DFT results

With SevenNet-0+D3(BJ) (machine-learned potential), we obtain for Na2TaNbO6 (space group R3) (biaxially strained by +1.5% in the (0001) plane) a strain energy of 3.823 meV atom⁻¹ and an average of the two in-plane principal stresses (tension taken as positive) of 3.351 GPa.